compound & space group & theory & remark & energy of mixing from TiN and CrN in the Fm-3m structure [meV/atom] \\
\hline
Ti₃CrN₄ & #221 & MACE-MPA-0 (machine-learned potential) & doubtful: the cell and its end members may not have kept one structure & -3.784 \\